First-principles data

We ran GGA-PBEsol on hexagonal ordered Hf₀.₅Zr₀.₅N [P6̄m2, No. 187] and found that its min. optical phonon freq. at Γ (imag. as negative) is 158.5 cm-1.

When monoclinic ordered InSe₀.₇₅S₀.₂₅ [P2/m, No. 10] is calculated with PET-OMAD-S+D3(BJ) (machine-learned potential), the min. optical phonon freq. at Γ (imag. as negative) is 21.34 cm-1.

When tetragonal Ti₂SiAsTe₂ [P4̄m2, No. 115] is calculated with rVV10, the min. optical phonon freq. at Γ (imag. as negative) is 65.09 cm-1.

We ran MACE-MPA-0 (machine-learned potential) on monoclinic Fe₅Ga [C2/m, No. 12] and found that its min. optical phonon freq. at Γ (imag. as negative) is 136.3 cm-1.

When tetragonal HfPd₅Cu₂ [I4/mmm, No. 139] is calculated with PET-OMat-S (machine-learned potential), the min. optical phonon freq. at Γ (imag. as negative) is 102.3 cm-1.

We ran PET-OMat-S+D3(BJ) (machine-learned potential) on RhAsP [P21] and found that its min. optical phonon freq. at Γ (imag. as negative) is 108.3 cm-1.

We ran GGA-PBEsol on tetragonal Zn₂OS [I4̄2d, No. 122] and found that its min. optical phonon freq. at Γ (imag. as negative) is 97.60 cm-1.

When cubic MgAuIn [F4̄3m, No. 216] is calculated with GGA-PBEsol, the min. optical phonon freq. at Γ (imag. as negative) is 128.6 cm-1.

We ran MACE-MPA-0 (machine-learned potential) on Ti8N3O2 [C2/m] and found that its min. optical phonon freq. at Γ (imag. as negative) is 137.8 cm-1.

When monoclinic CaY₃Zr₂N₆ [C2/m, No. 12] is calculated with PET-OMAD-S (machine-learned potential), the min. optical phonon freq. at Γ (imag. as negative) is 129.6 cm-1.

When monoclinic Zr₂NiGe₂ [C2/m, No. 12] is calculated with PET-OMat-S (machine-learned potential), the min. optical phonon freq. at Γ (imag. as negative) is 96.83 cm-1.

We ran MACE-MPA-0 (machine-learned potential) on orthorhombic Ti₆VRh₅ [Cmmm, No. 65] and found that its min. optical phonon freq. at Γ (imag. as negative) is 91.18 cm-1.

When Zr3VS8 [R-3m] is calculated with rVV10, the min. optical phonon freq. at Γ (imag. as negative) is 28.87 cm-1.

We ran SevenNet-l3i5 (machine-learned potential) on V4AlC2P [P-6m2] and found that its min. optical phonon freq. at Γ (imag. as negative) is 90.00 cm-1.

When orthorhombic CdHgOSe [Pca2₁, No. 29] is calculated with GGA-PBEsol, the min. optical phonon freq. at Γ (imag. as negative) is 21.36 cm-1.

We ran PET-OMat-S (machine-learned potential) on rhombohedral In₄AlAs₃Sb₂ [R3m, No. 160] and found that its min. optical phonon freq. at Γ (imag. as negative) is 26.30 cm-1.